According to PET-OMat-S (machine-learned potential), AlGa3InN5 [R3m] has a lowest Γ-point phonon frequency excluding acoustic modes (imaginary reported as negative) of 71.00 cm^-1.
Experiment gives Y2O3 (Ia-3) an electronic permittivity of 3.64 and a refractive index of 1.92 (average index). According to PBEsol, Y2O3 [P6/mmm] (initial structure: P321) has a lowest Γ-point phonon frequency excluding acoustic modes (imaginary reported as negative) of 135.4 cm^-1, a one-third of the trace of the high-frequency dielectric tensor of 3.533, a static refractive index n(0) averaged over directions of 1.879 and an optical anisotropy Δn (ne − no) of 0.271.